Computed values

According to PBEsol on HSE06 geometries, the (Fᵢ–Cᵢ) defect complex in diamond cubic Si (Fd3̄m, cubic) (charge 0, spin 1/2, about Cs symmetry, nucleus: Si with 4 Si at 2.30 to 2.37 Å, 3.4 Å from the atom with the most spin, mean of 2 alike) (remark: sensitive to the k-mesh; the isotropic part lacks core polarization) has an isotropic HFCC of ²⁹Si of -32.1 MHz and an anisotropic part b of the silicon-29 hyperfine interaction (where A∥ = a + 2b) of -3.45 MHz.
According to hybrid DFT (HSE06), the point defect F_C in 4H-CSi (P6₃mc, hexagonal) (4H polytype, charge 0, spin 1/2, on the quasi-cubic site of C, about Cs symmetry, nucleus: Si with 4 C at 1.88 to 1.89 Å, 2.87 Å from the atom with the most spin, mean of 2 alike) (remark: the isotropic part lacks core polarization) has an isotropic HFCC of ²⁹Si of -19.6 MHz and an anisotropic part b of the silicon-29 hyperfine interaction (where A∥ = a + 2b) of -0.79 MHz.